r2SCAN (VASP, on a learned potential's structure, cutoff ev: 450, mesh ang: 32) run on Cu Σ5(310) GB with S inserted into cavity 1 finished: E_seg per defect = -0.73 eV, boundary energy γ = 0.39 J m⁻²
LDA (VASP, on a learned potential's structure, mesh ang: 32) run on a (10-12) grain boundary in Ru with S in hole 1 finished: E_seg per defect = -1.33 eV, boundary energy γ = -0.17 J m⁻²
r2SCAN (VASP, on a learned potential's structure, cutoff ev: 450, mesh ang: 32, semicore: True) run on Σ19(331) grain boundary in Rh with O at interstitial site 1 finished: E_seg per defect = -1.53 eV, boundary energy γ = -0.28 J m⁻²
r2SCAN (our DFT code, on a learned potential's structure, mesh ang: 32) run on Ru(101̄2) GB with O_i at site 1 finished: E_seg per defect = -1.93 eV, boundary energy γ = -0.78 J m⁻²
LDA (Quantum ESPRESSO, on a learned potential's structure, mesh ang: 32) run on Mo Σ5(310) GB with S inserted into cavity 1 finished: E_seg per defect = -2.56 eV, boundary energy γ = -0.84 J m⁻²
LDA (VASP, on a learned potential's structure, grain ang: 16, mesh ang: 48, relaxed ang: 10) run on a (10-11) grain boundary in Ru with C in hole 2 and C in hole 3 finished: E_seg per defect = -0.47 eV, boundary energy γ = -0.52 J m⁻²